First-principles data

crystal; symmetry; theory; mass per unit volume [g cm⁻³]; mean nearest-neighbour distance [Å]; a [Å]; cell parameter along the c axis [Å]; mean bond length at the Zn site for 3-fold coordination [Å]
ZnHfO3; R-3c; PBEsol; 8.267; 1.949; 5.311; 14.40; 1.915